DFT results

C15b Laves phase MgCu4Sn, neutral tin vacancy, 24-atom host supercell, chemical potentials taken from the elemental phases; PET-OMat-S (machine-learned potential); formation energy E_f: 1.79 eV
rhombohedral Li2 Nb1 O6 Ta1 (R3, #146), neutral tantalum vacancy, 40-atom host supercell, chemical potentials taken from the elemental phases; MACE-MPA-0 (machine-learned potential); formation energy E_f: 17.29 eV
orthorhombic Al1 As2 Ga2 Sb1 (Imm2, #44), neutral gallium vacancy (next to 4 As), 30-atom host supercell, chemical potentials taken from the elemental phases; PET-OMat-S (machine-learned potential); formation energy E_f: 2.88 eV
monoclinic Hf1 O8 Ti3 (Pm, #6), neutral oxygen vacancy (site 5 of 8), 24-atom host supercell, chemical potentials taken from the elemental phases; PBE (remark: doubtful: it includes the strain energy of another functional's geometry); formation energy E_f: 5.71 eV
InGa2AlO6 (R3), neutral Ga-on-In antisite, 40-atom cell, from the pure elements; LAK (remark: doubtful: it includes the strain energy of another functional's geometry); formation energy E_f: -0.64 eV
rhombohedral Al1 N5 Sc2 Y2 (R3m, #160), neutral yttrium vacancy (site 2 of 2), 30-atom host supercell, chemical potentials taken from the elemental phases; PBE (remark: doubtful: it includes the strain energy of another functional's geometry); formation energy E_f: 7.68 eV
orthorhombic Co1 Fe2 Ni4 Pd1 (Pmmm, #47), neutral nickel vacancy (site 1 of 3), 32-atom host supercell, chemical potentials taken from the elemental phases; PET-OMat-S (machine-learned potential); formation energy E_f: 1.75 eV
cubic Au1 Cd1 Li2 (Fm-3m, #225), neutral cadmium-on-gold antisite defect, 32-atom host supercell, chemical potentials taken from the elemental phases; r²SCAN; formation energy E_f: 0.90 eV